Task: estimate the DFT-PBEsol result for Al2SnSe (I-42d) (+2% biaxial strain in the (110) plane).
Answer: atomic volume 27.4 A^3/atom

Task: estimate the DFT-r2SCAN result for Sc3GeTe2 (Immm, No. 71) (at the lattice parameters of Sc3SiTe2) (remark: without LO-TO splitting).
Answer: maximum zone-center phonon frequency (no LO-TO splitting) 247 cm⁻¹

Q: What does HSE06+D3(BJ) give for SiS2 (Ibam, No. 72) (external pressure of 6 GPa)?
A: The softest optical mode frequency at q = 0 (negative if unstable) is 147.8 cm⁻¹.

Q: What does MEAM (force field) give for VNi intermetallic (P21/m, No. 11) (uniaxially strained by +0.8% along [010])?
A: The softest optical mode frequency at q = 0 (negative if unstable) is 156.8 cm⁻¹.

Task: estimate the DFT-r2SCAN result for MgGa2 intermetallic (R32, No. 155).
Answer: electron-phonon resistivity at 300 K 17.7 μΩ cm

Q: What does PBEsol+SOC give for HfNbTiN3 (P312)?
A: The DOS near E_F (about ±0.4 eV) is 0.530 states/eV per atom.

Q: What does sX-LDA give for Ba2ZnSeO6 (Fm-3m)?
A: The calculated band gap E_g is 2.17 eV.

Task: estimate the DFT-PBEsol result for calcium zirconium boride (CaZrB4) (P6/mmm, No. 191).
Answer: compression modulus 174 GPa

Q: What does LDA (VWN) give for Ni2CuGa (I-4m2)?
A: The DOS near E_F (about ±0.2 eV) is 0.543 states/eV per atom and the average Fermi velocity is 4.790 10⁵ m/s.

Task: estimate the BEEF-vdW result for PtPd intermetallic (Pmmn, No. 59).
Answer: DOS near E_F (about ±0.2 eV) 2.127 states/eV per atom, average Fermi velocity 2.429 10⁵ m/s, Drude plasma energy ħω_p averaged over directions 6.193 eV and direction-averaged ρλ 5.258 10⁻¹⁶ Ω m²

Q: What does DFT-PBEsol give for Cd2SbAsS4Br2 (Cm, No. 8) (remark: doubtful: the cell and its end members may not have kept one structure)?
A: The enthalpy of mixing ΔH_mix from the C2/m end members CdAsS2Br and CdSbS2Br is 2.813 meV per atom.

Task: estimate the DFT-HSE06 result for Ga5Al3N6As2 (P3m1).
Answer: E_f -0.48 eV per atom

Q: What does DFT-PBEsol give for Ti2Co3Al intermetallic (R-3m, No. 166) (at the lattice parameters of Sc2Co3Al) (remark: without LO-TO splitting)?
A: The maximum zone-center phonon frequency (no LO-TO splitting) is 456 cm⁻¹.

Q: What does PET-OMAD-S+D3(BJ) (machine-learned potential) give for potassium lithium zinc telluride (KLiZnTe2) (P3m1, No. 156)?
A: The E_f is -0.79 eV per atom.

Q: What does DFT-r2SCAN give for TaAg2Al3 intermetallic (P4mm, No. 99)?
A: The softest optical mode frequency at q = 0 (negative if unstable) is 40.26 cm⁻¹.

Task: estimate the LDA (VWN) result for SrLaAsS (R3m).
Answer: calculated band gap E_g 0.65 eV

Task: estimate the B1WC result for yttrium indium oxide (YInO3) (P63/mmc, No. 194).
Answer: calculated lowest direct bandgap 3.773 eV

Q: What does HSE06+D3 give for tin bromide (SnBr4) (P-43m, No. 215) (at the lattice parameters of SnCl4)?
A: The calculated band gap E_g is 3.06 eV.

Task: estimate the HISS result for cesium thallium gallium selenide (Cs2TlGaSe6) (Cm, No. 8).
Answer: electron effective mass m* 0.30 m0

Task: estimate the PBEsol+DMFT result for chromium palladium nickel phosphide (Cr2PdNi3P3) (Amm2, No. 38).
Answer: largest screened d-shell local moment in the paramagnetic phase 2.151 Bohr magnetons and largest instantaneous d-shell moment m_inst 2.807 Bohr magnetons

Q: What does HISS+SOC give for lanthanum palladium copper germanide (La2PdCuGe2) (P-6m2, No. 187) (at the lattice parameters of La2NiCuGe2)?
A: The DOS near E_F (about ±0.2 eV) is 0.269 states/eV per atom.

Task: estimate the r2SCAN+D3(BJ) result for hafnium tungsten oxide (HfW2O8) (P-3m1, No. 164) (ε_biax = -1.6% in the (0001) plane) (remark: without LO-TO splitting).
Answer: maximum zone-center phonon frequency (no LO-TO splitting) 1075 cm⁻¹

Task: estimate the G0W0+BSE result for CaCl2 (Fm-3m).
Answer: BSE refractive index at 589 nm 1.814
Experimentally, CaCl2 (Pnnm) has a refractive index of 1.52 (at 589 nm, 298 K).

Task: estimate the SG4 result for CsSnAlF6 (P1).
Answer: average high-frequency dielectric constant 2.429 and static refractive index n(0) averaged over directions 1.558

Task: estimate the DFT-PBEsol result for MgCd2SeTe2 (Imm2, No. 44).
Answer: compression modulus 42 GPa

Task: estimate the PBEsol+U result for MgCuO2 (Cmme) (-1.5% uniaxial strain along [010]).
Answer: calculated band gap E_g 0.00 eV

Task: estimate the DFT-PBEsol result for RhIn2 intermetallic (Fm-3m, No. 225) (at the lattice parameters of AuIn2) (remark: without LO-TO splitting).
Answer: maximum zone-center phonon frequency (no LO-TO splitting) 117 cm⁻¹

Task: estimate the HISS result for gold cobalt oxide (AuCoO2) (R-3m, No. 166).
Answer: atomic volume 10.8 A^3/atom

Q: What does DFT-r2SCAN give for Ga2Se2Te (I41md, No. 109) (ε_biax = -3% in the (110) plane)?
A: The strain-induced change in total energy is 8.060 meV per atom and the average in-plane stress (tensile positive) is -1.550 GPa.

Q: What does r2SCAN+D3(BJ)+SOC give for sodium radium phosphide (Na4RaP2) (R-3m, No. 166)?
A: The E_f is -0.66 eV per atom.

Q: What does r2SCAN+D3(BJ)+SOC give for rhodium boride (RhB2) (Pmmn, No. 59)?
A: The atomic volume is 9.1 A^3/atom.

Task: estimate the SevenNet-0 (machine-learned potential) result for lanthanum iron aluminum oxide (La2FeAlO6) (I4/m, No. 87) (ε_biax = +3% in the (001) plane) (remark: not the ground state).
Answer: softest optical mode frequency at q = 0 (negative if unstable) -124.2 cm⁻¹